DFT results

With r2SCAN+rVV10, we obtain for elpasolite Cs$_2$NaCeCl$_6$ (remark: the magnetic order is undecided) a maximum local moment m$_{max}$ of 0.99 μB, a magnetization of 0.04 T and an energy advantage of parallel spin alignment over the best alternative arrangement of 0.0 meV per magnetic atom.
Calculations on tetragonal LaBiTe$_2$ in No. 123 with r2SCAN+rVV10 yield a density of 7.26 g/cm3, an atomisation energy per atom of 3.87 eV per atom and a total DOS at the Fermi energy of 0.563 per eV per atom.
Calculations on Rb2SrCr2O8 in R-3m with DFT-r2SCAN yield an ω$_{max}$(Γ) without LO-TO splitting of 976 1/cm, a frequency of the most intense IR-active mode of 902 1/cm, a strength of the most intense infrared absorption line normalised to the summed strength of all lines of 62 %, a maximum IR mode intensity of 3332 km/mol per formula unit and a total IR intensity per unit volume of 25.84 km/mol per Å³.
With DFT-HSE06, we obtain for monoclinic LiCdInO$_3$ in No. 15 a calculated E$_g$^dir of 2.38 eV.